Compound & Space group & Theory & Lowest zone-center optical phonon frequency (negative if imaginary) [cm^-1] & Mean κ_lat (T = 300 K) [W m⁻¹ K⁻¹] & Direction-averaged lattice contribution to the thermal conductivity at room temperature with every element isotopically pure [W m⁻¹ K⁻¹] \\
\hline
CaLaAgSe3 & P21/m & DFT-r2SCAN & 46.35 & 1.367 & 1.376 \\